First-principles data

Ni2KF6 in #15 | PBE+U | formation energy from the elements -2.35 eV atom⁻¹
La2GaAlO6 in C2/m | SevenNet-0 (machine-learned potential) | formation energy from the elements -3.02 eV atom⁻¹
WSnO5 in #6 | DFT (PBE) (remark: doubtful: it includes the strain energy of another functional's geometry) | formation energy from the elements -1.72 eV atom⁻¹
TiMoN2 in P-3m1 | DFT (PBEsol) | formation energy from the elements -1.25 eV atom⁻¹
FeLaSe3 in #221 | SevenNet-l3i5 (machine-learned potential) | formation energy from the elements -0.87 eV atom⁻¹
W6Cr7 in R-3m | DFT (PBEsol) (remark: doubtful: it includes the strain energy of another functional's geometry) | formation energy from the elements 0.07 eV atom⁻¹
TiWTa2O8 in #6 | DFT (PBE) | formation energy from the elements -2.51 eV atom⁻¹
SnHfPb2O6 in #123 | DFT (PBEsol) | formation energy from the elements -1.99 eV atom⁻¹